DFT results

The (N_O + N_O) complex in monoclinic hafnium(IV) oxide (charge +3, spin 1/2, on the O site with 3 Hf at a mean 2.08 Å and the O site with 3 Hf at a mean 2.08 Å, about C1 symmetry, nucleus: O with 4 Hf at 2.14 to 2.24 Å, 2.6 Å from the atom with the most spin) was studied in r2SCAN on HSE06 geometries, where its ¹⁷O NQCC equals -0.89 MHz and its Voronoi atomic spin population ρ equals 0.011 electrons.
The (As_Si + H_i) complex in low quartz (silicon(IV) oxide) (charge -1, spin 1/2, about C1 symmetry, nucleus: O with 1 Si at 1.58 Å and 1 As at 1.92 Å, 1.92 Å from the atom with the most spin) was studied in r2SCAN on HSE06 geometries (remark: this charge is never the stable one; the sign means little, as η is near 1), where its ¹⁷O NQCC equals -3.39 MHz.
Ag_Ga in monoclinic indium gallium zinc oxide [P2/m, monoclinic] (Ga and Zn ordered in rows, charge -1, spin 1/2, about Cs symmetry, nucleus: O with 1 Ga at 1.90 Å, 2 Zn at 2.02 Å and 1 Ag at 2.15 Å, 2.15 Å from the atom with the most spin) was studied in DD-PBE0 on HSE06 geometries (remark: the sign means little, as η is near 1), where its ¹⁷O NQCC equals 1.52 MHz.
Within r2SCAN on HSE06 geometries, Al_Zr in monoclinic zirconium(IV) oxide (charge +1, spin 1, about C1 symmetry, nucleus: O with 3 Zr at 2.05 to 2.17 Å, 4.71 Å from the atom with the most spin) (remark: a lower, rearranged state exists) is found to have a ¹⁷O NQCC of -0.88 MHz and a Voronoi atomic spin population ρ of 0.081 electrons.